Computed values

crystal; symmetry; case; method; remark; result
CH2CH(ads) → CH2(ads) + CH(ads) on mixed-terminated (Al/Ni) NiAl(110); -; -; harmonic transition-state theory on r2SCAN+rVV10//rev-vdW-DF2; the same calculation in rev-vdW-DF2 missed its lab check on barriers; "log₁₀ of the forward rate constant k_f (s⁻¹) at 200 °C 1.1; log₁₀ of the forward rate constant k_f (s⁻¹) at 300 °C 3.2; log₁₀ of the forward rate constant k_f (s⁻¹) at 400 °C 4.7; log₁₀(k_−1/s⁻¹), reverse step, per site with θ = 1 for each reacting adsorbate, T = 300 °C 6.3"
gas-phase ion-pair dissociation e⁻ + CClI → CI⁺ + Cl⁻ + e⁻; -; -; B2GP-PLYP-D3(BJ)//ωB97X-D3(BJ); not checked against measurements; thermochemical threshold at 0 K 8.28 eV
amorphous In-Ga-Zn oxide (In:Ga:Zn = 3:1:2); -; "O atom (neighbours Zn at 1.99 Å (which has 4 O), In at 2.14 Å (5 O), In at 2.30 Å (5 O), In at 2.39 Å (4 O); 2.97 Å from the defect) at an O vacancy (charge 0; the missing O was bonded to 3 In and 1 Zn; nearest metals Zn at 1.5 Å, In at 2.0 Å, In at 2.4 Å, In at 2.7 Å and In at 3.4 Å), 1 eV broadening, energy scale calibrated to ZnO's measured peak"; LAK with a full core hole on r2SCAN geometries; "such values missed their lab check; a learned potential made the glass; includes a lasting rearrangement of the glass"; "O K-edge absorption onset at a cross section of 0.25 Mb 530.88 eV; center of mass of the O K-edge XAS spectrum between 528 and 548 eV 538.12 eV; energy of the absorption maximum in the single-peaked O K-edge spectrum 536.7 eV"
the gas-phase reaction AlCl2(NHEt) → AlCl2 + NHEt; -; -; ωB97M(2)//PBE0-D3(BJ); not checked against measurements; bond dissociation enthalpy at 298 K 420.9 kJ mol⁻¹
(111) surface of iridium with 25% of its fcc hollows occupied by oxygen in a 2×2 superstructure; -; -; RPBE on r2SCAN+rVV10 geometries; -; workfunction 5.47 eV
reaction AlH(acac)* → Al(acac)* + H* on Co(0001); -; acac: acetylacetonate; rev-vdW-DF2; this method missed its lab check; E_TS − E_IS, with the adsorbed reactant as initial state 0.04 eV
BN; F-43m; interstitial Co, atoms exchanged with reservoirs of the pure elements; DFT-HSE06; "a lower state may be missing; a hybrid suits this metal reservoir poorly; not checked against measurements"; "defect formation energy with E_F halfway between the VBM and CBM 11.95 eV; q minimizing the formation energy E_f(q) at E_F = E_g/2 above the VBM 1 e; ΔE_f(q = +2) with the Fermi energy at the VBM 8.03 eV; ΔE_f(q = +1) with the Fermi energy at the VBM 9.06 eV; ΔE_f(q = 0) with the Fermi energy at the VBM 12.71 eV; ΔE_f(q = -1) with the Fermi energy at the VBM 16.86 eV"
the gas-phase dissociative ionization e⁻ + C2H5Cl → CH2ClCH2⁺ (rearranged) + H + 2 e⁻; -; parent molecule: chloroethane; PBE0-D3(BJ)//ωB97X-D3(BJ); -; thermochemical threshold at 0 K 11.81 eV
freestanding (001)-oriented monoclinic HfO2 (P21/c) thin film with a thickness of 4 cation layers; -; H2O adsorbed on both faces, 2 per 26 Å² on each; one-shot HSE06 on r2SCAN+rVV10 orbitals and geometries; not checked against measurements; total energy referenced to the bulk monoclinic (P21/c) crystal and isolated H2O molecules at T = 0 K 15.5 meV per cation
XeF2 adsorbed on amorphous Si3N4 with 4.3 NH2 and 4.3 NH per nm²; -; coverage 0.86 per nm², intact; HSE06-D3//r2SCAN+rVV10; "not checked against measurements; one small patch, and a learned potential made the glass; the surface is metastable, as it has a lower form; at best metastable, as a reacted form is lower in r2SCAN+rVV10"; E_ad (negative values indicate attraction to the surface) -0.49 eV
reaction Ta(N(CH3)2)5(g) + 3 Al(CH3)3(g) + 2 H2(g) → Al3Ta(s) + 5 CH3NCH2(g) + 9 CH4(g); -; -; RPBE//rev-vdW-DF2; this method missed its lab check, putting depositions too far uphill; "ΔE_elec of reaction -2.40 eV; reaction free energy ΔG(T = 200 °C, p_i = 1 bar for each gas) -7.22 eV; reaction free energy ΔG(T = 300 °C, p_i = 1 bar for each gas) -8.20 eV; reaction free energy ΔG(T = 400 °C, p_i = 1 bar for each gas) -9.15 eV"
PtSi(011) (axes b < a < c), Si-terminated, with an atomic N adlayer; -; cell cross-section 1.58 nm^2; RPBE//rev-vdW-DF2; "not checked against measurements; the surface itself rearranges; at best metastable in rev-vdW-DF2; may be far too high, as forms that rebuild the surface were set aside"; "average formation energy per adsorbate at a coverage of 5.7 nm⁻², relative to gas-phase N2 0.81 eV; average formation energy per adsorbate at a coverage of 8.2 nm⁻², relative to gas-phase N2 0.79 eV"
cobalt silicide CoSi; P213; C randomly substituted for Si, 24% of Si sites, equivalent to 12.0 per 100 total lattice sites; DFT-PBEsol; "many defects may have changed form on relaxing; not fully relaxed"; "crystallographic density D_x 6.79 g/cc; ΔV/V_0 vs. the defect-free crystal with equal site count (uncertainty ≥ 0.5 percentage points) -3.6 %"
single interstitial Sn atom in a-Al2O3; -; net charge +4, Fermi energy at midgap, cell average over ground-state sites; PBEsol on r2SCAN geometries; "not checked against measurements; a learned potential made the glass; this method may prefer other sites"; "E_sol vs. bulk Sn 3.78 eV; solution energy (atomic Sn reference) 0.21 eV"
the gas-phase dissociation C2H2 → C2H + H; -; parent molecule: acetylene; CCSD(T)//ωB97X-D3(BJ); not checked against measurements; bond dissociation energy at 0 K 5.69 eV
InGaZnO4 in a low-density amorphous state at 5.53 g/cm³; -; "In atom (bonded to 5 O; 3.64 Å from the defect) at an O vacancy (charge 0; the missing O was bonded to 1 In, 1 Ga and 1 Zn; nearest metals Ga at 1.6 Å, In at 1.8 Å, Zn at 1.9 Å, Zn at 3.1 Å and Zn at 3.1 Å)"; DFT-r2SCAN; "not checked against measurements; a learned potential made the glass; includes a lasting rearrangement of the glass; with the core hole its sign may differ"; "In 1s BE shift (initial state only) vs. mean In BE of the defect-free film -0.35 eV; initial-state ΔBE(In 1s) vs. the same atom without the defect -0.10 eV"
interstitial F in a non-crystalline In-Ga-Zn mixed oxide (In:Ga:Zn = 2:1:3 by moles of metal); -; site occupied as fluoride at defect charge -1, F lying 1.95 and 1.96 Å from two Zn cations and 2.60 Å from one In, electron chemical potential at the CBM, ½F2 reference state; DD-PBE0; "a learned potential made the glass; not checked against measurements; one site in one model"; E_f (q = -1) -3.24 eV
α-Al2O3; -; complex of an Al vacancy and a Si-on-Al substitution, charge +1, spin 3/2, about C3 symmetry, nucleus: Al with 6 O at 1.82 to 2.00 Å, 1.93 Å from the atom with the most spin, mean of 3 alike; r2SCAN on HSE06 geometries; "the ground state is unsure; the isotropic part lacks core polarization"; "²⁷Al isotropic hyperfine coupling constant -7.32 MHz; ²⁷Al dipolar hyperfine coupling b (A_∥ = a_iso + 2b) 0.38 MHz"
aqueous-phase scission of the silicon–oxygen bond in SiF3-OSi(OH)3 (a molecular model for SiO2) by H2SO4; -; explicit solvation by 3 extra waters, 1 molar etchant in preassociated form, associative channel; r2SCAN-D4/SMD//B3LYP-D4; "this method missed its lab check; no saddle was found, so a constrained structure stands in for it"; activation free energy from the separated reactants to the first transition state (Si–O bond formation) at 25 °C 34.8 kJ mol⁻¹
H2O uptake by the [MoO(OH)4]⁻ anion in aqueous solution yielding the [MoO(OH)5]²⁻ dianion and H⁺; -; -; r2SCAN-D4/SMD//B3LYP-D4 with no outer waters and a literature proton hydration energy; "the same calculation in ωB97M-V/SMD missed its lab check; the method's mean absolute error on like measurements is 4.0 log units"; −log K_a at 25 °C 23.5
undercoordinated Ge site (one dangling bond, three bonds to Ge) near the interface of a nitrided GeO2 film with its Ge(001) substrate; -; at a depth of 0.9 Å in the Ge from interface 1; DFT-HSE06; "one site in one model; this method failed its lab check on Si and SiC"; "E − E_v of Ge for the vertical 0 → -1 transition 0.43 eV; E_relax after vertical transition (0 → -1) 0.43 eV; mass-weighted distortion ΔQ (0/-1) 4.7 amu^½ Å"
single gas-phase pair of neutral Fe and Bi atoms; -; lowest-lying state found, taken as positive with the positive pole at Bi; scalar-relativistic r2SCAN; -; "μ at 0.35 Å separation -2.60 D; μ at 0.4 Å separation -2.62 D; μ at 0.45 Å separation 0.11 D; μ at 0.5 Å separation 0.32 D; μ at 0.6 Å separation 1.35 D; μ at 0.7 Å separation -1.56 D"
gas-phase EI fragmentation pathway CoFCl + e⁻ → CoCl + F⁺ + 2e⁻; -; -; PBE0-D3(BJ)//ωB97X-D3(BJ); not checked against measurements; thermochemical threshold at 0 K 22.45 eV
clean GaN(11-20) slab; -; "reaction SiH2Cl2(g) → SiH2Cl* + Cl* (dissociative adsorption; SiH2Cl goes to the N atom and Cl to the Ga atom) at two bonded surface atoms (bare Ga and bare N), slab area 1.14 nm² per cell"; r2SCAN+rVV10; -; change in the cell's outward dipole (with the products adsorbed, from the surface before the step) -0.08 e Å
B1 TaC; -; H hopping between interstitial positions, path: the lowest for long-range travel; RPBE; not checked against measurements; hydrostatic component of the migration elastic dipole, saddle vs orientation-averaged minimum, positive for lattice expansion -1.7 eV
monoclinic ZrO2; P21/c; Re on Zr's site, net spin 0 μB at charge +3 and 1 μB at charge +2; DD-r2SCAN; -; "transition level ε(3+/2+) measured from the VBM 1.68 eV; transition level ε(3+/2+) measured down from the CBM 4.33 eV"
elementary step Rh(C2H5)F5* + H* → RhF5* + C2H6* on Rh(111); -; -; RPBE//rev-vdW-DF2; only an estimate, as no saddle converged; activation energy relative to the separately adsorbed reactants 1.68 eV
silver subfluoride (Ag2F); P-3m1; r2SCAN lattice parameters and atomic positions; PBEsol + Boltzmann transport with a constant relaxation time; "the same calculation in r2SCAN missed its lab check on Hall coefficients for a constant mean free path; so anisotropic that a polycrystal's value can lie far from the mean"; "low-field Hall coefficient R_0 for H ∥ a at T = 295 K -6.01 ×10⁻¹⁰ m³/C; R_H (ordinary, B → 0, B ∥ c, T = 295 K, negative if electron-like) -2.92 ×10⁻¹⁰ m³/C; low-field ordinary Hall constant at 295 K, averaged over field directions (positive if hole-like) -4.98 ×10⁻¹⁰ m³/C"
free-standing (110) film of 11 cation layers cut from zinc blende (F-43m) ZnO; -; Miller indices referred to a 4.5 × 4.5 × 4.5 Å cell, clean surface; LDA on r2SCAN+rVV10 geometries; not checked against measurements; "surface energy γ (mean of both faces) 1.19 J m⁻²; formation energy E_f with respect to bulk wurtzite (P63mc) 211.3 meV per cation; energy of the crystal that it was cut from relative to the bulk wurtzite (P63mc) phase 13.2 meV per cation; absolute electrostatic potential energy difference between the vacuum regions on either side of the slab 0.00 eV"
gas-phase reaction GaMe2I → GaMeI + Me; -; -; a collision-limit estimate on r2SCAN-D4//PBE0-D3(BJ); not checked against measurements; "log10 k_∞ (s⁻¹), upper bound, 200 °C -12.7; log10 k_∞ (s⁻¹), upper bound, 300 °C -7.2; log10 k_∞ (s⁻¹), upper bound, 400 °C -3.4"
Cu(iPr-amd) adsorbed on Cu(111); -; iPr-amd: N,N'-diisopropylacetamidinate; RPBE//rev-vdW-DF2; the same calculation in rev-vdW-DF2 missed its lab check; "adsorption energy, with more negative values meaning stronger binding -1.17 eV; formation energy w.r.t. Cu(s) + CH4(g) + NH3(g) + H2(g) 9.69 eV"
adsorbed F atom on the Al(111) surface; -; F coverage 2.0 atoms/nm², lowest-energy site; r2SCAN+rVV10 on rescaled rev-vdW-DF2 geometries; "the same calculation in rev-vdW-DF2 missed its lab check on pure metals; has an imaginary mode, so a lower structure may lie near"; adsorption energy (F taken from gaseous HF minus ½ H2, negative if exothermic) -1.44 eV